Calculated properties

zinc-blende GaP (F-43m), +1% biaxial strain in the (110) plane by PBEsol0 -> theoretical lowest direct bandgap 3.134 eV [measured: unstrained GaP (F-43m): smallest direct gap 2.9 eV (0 K)]
Hf2TiGeO8 (P2), -0.75% uniaxial strain along [001] by r2SCAN meta-GGA (remark: doubtful) -> conduction-band effective mass 1.26 m0
Hf3ZrS8 (C2/m, #12), uniaxial strain ∥ [001]: +1% by PBE+D3(BJ) -> unit cell dimension a 23.81 angstrom, b lattice parameter 3.602 angstrom, c-axis lattice parameter 6.308 angstrom, crystallographic density D_x 5.625 g/cm^3, mean nearest-neighbour (NN) spacing 2.539 angstrom, minimum distance from Hf to its nearest neighbors 2.536 angstrom
Pb2ZrTiO6 (lead zirconate titanate 50/50) (P4mm, #99), -1% (100) biaxial strain by DFT (PBEsol) -> cell volume per atom 13 Å³/atom
Fe4Co3Pt (P4/mmm, #123), -1% (100) biaxial strain by PET-OMat-S (machine-learned potential) -> strain energy 0.522 meV per atom, mean in-plane stress (negative in compression) -0.595 GPa
smithsonite (zinc(II) carbonate), pressure: 15 GPa by r2SCAN meta-GGA -> theoretical band gap E_g 4.4 eV
W2MoO9 (Cmmm), +1.5% uniaxial strain along [010] by DFT (PBE) (remark: doubtful: the gap is so narrow that the bands may be inverted) -> conduction-band effective mass 0.23 m0
TiNb2Si6 (C222, #21) by DFT-LDA -> formation energy per atom -0.7 eV/atom
BaFe2ZrO6 (R3, #146) by HSE06 hybrid DFT -> magnetization M 0.0 μB per atom
TiNbN2 (P-6m2, #187), cell parameters taken from TiMoN2 by MS2 -> theoretical band gap E_g 0.0 eV
chalcopyrite copper gallium selenide (I-42d, #122), +0.8% (001) biaxial strain by DFT (PBEsol) -> relative change in the (001) interplanar spacing -0.967 %
TaNbMnNi5 (P21/m, #11) by DFT (PBE) -> maximum site-projected spin moment 2.500 Bohr magnetons
ScInN2 (R-3m, #166), uniaxial strain ∥ [0001]: -4.5% by RPBE -> cell volume per atom 12 Å³/atom
Sn3SO6, freestanding sheet, cell parameters taken from Pb3SO6 by DFT-LDA -> E_vac − E_CBM 3.8 eV
Pb2NbSnO6 (I4/m, #87) by MACE-MPA-0 (machine-learned potential) -> lowest zone-center optical phonon frequency (negative if imaginary) -86.20 1/cm
Nb2HfN3 (C2/m, #12) by DFT (PBEsol) -> ⟨d_NN⟩ (Hf site, 6-fold coordination) 2.198 angstrom
Fe3CoPt3Ni5 (Pmmm), +2.25% shear strain between [001] and [100] by r2SCAN meta-GGA -> magnetization M 1.4 μB per atom
MnCoPt3Pd3 (P-4m2, #115), under uniaxial strain of -3.6% in the [001] direction, other dimensions fixed by DFT (PBEsol) -> electronic DOS in a window of about ±0.2 eV centered on the Fermi energy 1.314 states/eV per atom, spin polarization ratio near the Fermi energy -34.62 %, maximum site-projected spin moment 3.886 Bohr magnetons
SnSiO4 (C2), at 2 GPa by r2SCAN meta-GGA -> cell volume per atom 16 Å³/atom
SnSeTe, freestanding sheet, cell parameters taken from MoSeTe by DFT (PBEsol) (remark: doubtful) -> WF 5.9 eV
In2MgPb (P63/mmc) by MACE-MPA-0 (machine-learned potential) -> lowest zone-center optical phonon frequency (negative if imaginary) -60.45 1/cm
Ti6InPb (P-6m2, #187), -1% (11-20) biaxial strain by DFT-LDA (remark: doubtful) -> electronic DOS in a window of about ±0.2 eV centered on the Fermi energy 0.878 states/eV per atom
ZrNb4VN6 (P3m1, #156) by DFT (PBE) -> electronic DOS in a window of about ±0.4 eV centered on the Fermi energy 0.529 states/eV per atom
AlNbO4 (P-4m2) by MACE-MPA-0 (machine-learned potential) (remark: without LO-TO splitting) -> ω_max(Γ) 690 1/cm
NaBrF6 (R-3, #148) by DFT (PBEsol) -> formation energy per atom -1.5 eV/atom
NbMoN2 (P-3m1) by r2SCAN meta-GGA -> electronic DOS in a window of about ±0.2 eV centered on the Fermi energy 0.377 states/eV per atom, ⟨v_F⟩ 6.279 10⁵ m/s
CuBiH4 (Cmmm), at 8 GPa by optB88-vdW -> Fermi-level density of states 0.205 states/eV per atom
GaInSb2 (Cm, #8) by DFT (PBE) -> electronic DOS in a window of about ±0.2 eV centered on the Fermi energy 0.446 states/eV per atom
SnZnO2 (P-6m2), on the lattice of CuZnO2 by DFT (PBE) -> mean nearest-neighbour (NN) spacing 2.027 angstrom, ⟨d_NN⟩ (Sn site, 5-fold coordination) 2.078 angstrom
MnFe3Pd4 (I4/mmm) by PET-OMat-S (machine-learned potential) (remark: without LO-TO splitting) -> ω_max(Γ) 250 1/cm
Ga4P2AsSb (Pmm2) by SevenNet-0+D3(BJ) (machine-learned potential) -> bulk modulus 70 GPa
MnFeNi2P2 (Pmn21, #31), uniaxial strain ∥ [100]: -2% by DFT (PBE) -> electronic DOS in a window of about ±0.4 eV centered on the Fermi energy 0.697 states/eV per atom, spin polarization ratio near the Fermi energy -53.48 %, maximum site-projected spin moment 2.119 Bohr magnetons, strain energy 2.443 meV per atom, stress along the uniaxial loading direction (positive for tension) -3.291 GPa